Calculated properties

When tetragonal ReInO4 in I4_1md is calculated with HSE06, the calculated direct gap Eg^dir is 0.60 eV.
We ran r2SCAN+U on monoclinic PdNiCl4 in P2/m and found that its mean atomic volume is 22.2 A^3/atom.
When tetragonal Mg4CuO5 in I4/mmm is calculated with r2SCAN+DMFT at 600 K, paramagnetic, the maximum instantaneous local moment along a single axis (DMFT) is 0.95 Bohr magnetons.
We ran r2SCAN+U on monoclinic CoNiCs2O4 in C2 and found that its largest atomic magnetic moment is 2.89 Bohr magnetons, its μ_0M_s is 0.00 T and its energy of the lowest non-ferromagnetic order relative to the ferromagnetic state is -182 meV per magnetic atom.
When monoclinic ScCoCu2O5 in C2/m is calculated with r2SCAN+U, the formation enthalpy is -1.72 eV/atom.
We ran r2SCAN+rVV10 on orthorhombic Bi2VLu in Cmcm and found that its magnetization M is 0.00 Bohr magnetons per atom.
We ran r2SCAN+rVV10 on LaScC2 in P-1 and found that its ρ_calc is 5.04 g cm⁻³, its energy above the convex hull of competing phases is 271 meV atom⁻¹, its cohesive energy (E_coh) is 6.16 eV/atom and its density of states at the Fermi energy is 0.35 per eV per atom.
We ran r2SCAN on orthorhombic SnAg6Co in Pmmn and found that its largest atomic magnetic moment is 2.14 Bohr magnetons and its absolute spin polarisation at the Fermi level is 24 %.